We ran r2SCAN on Zr3RuGa3Ge2 in P-62m and found that its principal component of the electric field gradient at the zirconium site is 3.68 ×10²¹ V/m², its quadrupole asymmetry parameter for zirconium is 0.23, its magnitude of the Zr quadrupole coupling constant is 15.7 MHz, its highest-frequency Zr NQR line is 4.65 MHz, its principal component of the electric field gradient at the ruthenium site is 2.12 ×10²¹ V/m² and its quadrupole asymmetry parameter for ruthenium is 0.00.

We ran r2SCAN+U on CrRhSnO6 in P42nm and found that its principal component of the electric field gradient at the tin site is 7.24 ×10²¹ V/m² and its quadrupole asymmetry parameter for tin is 0.09.

When C₆H₆AgClN₄O₄ in P1̄, #2 is calculated with r2SCAN+rVV10, the principal component of the electric field gradient at the silver site is -23.8 ×10²¹ V/m², the quadrupole asymmetry parameter for silver is 0.08, the principal component of the electric field gradient at the chlorine site is -0.61 ×10²¹ V/m², the quadrupole asymmetry parameter for chlorine is 0.69, the magnitude of the Cl quadrupole coupling constant is 1.21 MHz and the highest-frequency Cl NQR line is 0.653 MHz.

When intermetallic Ca₈Ag₂Ga in C2/m, #12 is calculated with r2SCAN, the principal component of the electric field gradient at the silver site is 1.75 ×10²¹ V/m², the quadrupole asymmetry parameter for silver is 0.21, the principal component of the electric field gradient at the gallium site is 3.35 ×10²¹ V/m², the quadrupole asymmetry parameter for gallium is 0.41, the magnitude of the Ga quadrupole coupling constant is 13.9 MHz and the highest-frequency Ga NQR line is 7.13 MHz.

When EuZr(BO₃)₂ in R3̄, #148 is calculated with r2SCAN, the principal component of the electric field gradient at the oxygen site is -5.34 ×10²¹ V/m², the quadrupole asymmetry parameter for oxygen is 0.98, the magnitude of the O quadrupole coupling constant is 3.31 MHz and the highest-frequency O NQR line is 0.878 MHz.

When Na₃NpO₄(O₂) in P2₁/c, #14 is calculated with r2SCAN, the principal component of the electric field gradient at the neptunium site is 66.1 ×10²¹ V/m² and the quadrupole asymmetry parameter for neptunium is 0.98.

When intermetallic YScAg₂ in P4/mmm, #123 is calculated with r2SCAN, the principal component of the electric field gradient at the silver site is 3.52 ×10²¹ V/m² and the quadrupole asymmetry parameter for silver is 0.94.

We ran r2SCAN on intermetallic SrZn₂In₂ in I4/mmm, #139 and found that its principal component of the electric field gradient at the strontium site is 1.96 ×10²¹ V/m², its quadrupole asymmetry parameter for strontium is 0.00, its magnitude of the Sr quadrupole coupling constant is 14.4 MHz, its highest-frequency Sr NQR line is 2.40 MHz, its principal component of the electric field gradient at the zinc site is -2.14 ×10²¹ V/m² and its quadrupole asymmetry parameter for zinc is 0.00.

When (H₃O)C₂O₂Cl₂F·5H₂O in P1̄, #2 is calculated with r2SCAN+rVV10, the principal component of the electric field gradient at the fluorine site is 28.7 ×10²¹ V/m² and the quadrupole asymmetry parameter for fluorine is 0.05.

We ran r2SCAN+U+rVV10 on CsCuCl3 in P6122 and found that its principal component of the electric field gradient at the cesium site is 3.38 ×10²¹ V/m², its quadrupole asymmetry parameter for cesium is 0.76, its magnitude of the Cs quadrupole coupling constant is 0.280 MHz, its highest-frequency Cs NQR line is 0.056 MHz, its principal component of the electric field gradient at the copper site is -16.1 ×10²¹ V/m² and its quadrupole asymmetry parameter for copper is 0.02.

We ran r2SCAN+U on the bismuth chromium oxide BiCrO₄ in Fddd, #70 and found that its principal component of the electric field gradient at the bismuth site is -2.33 ×10²¹ V/m², its quadrupole asymmetry parameter for bismuth is 0.20, its magnitude of the Bi quadrupole coupling constant is 23.7 MHz, its highest-frequency Bi NQR line is 3.94 MHz, its principal component of the electric field gradient at the chromium site is 9.19 ×10²¹ V/m² and its quadrupole asymmetry parameter for chromium is 0.57.

When Ba7MnFe6F34 in C2/m is calculated with r2SCAN+U, the principal component of the electric field gradient at the manganese site is -6.59 ×10²¹ V/m², the quadrupole asymmetry parameter for manganese is 0.20, the magnitude of the Mn quadrupole coupling constant is 52.6 MHz and the highest-frequency Mn NQR line is 15.7 MHz.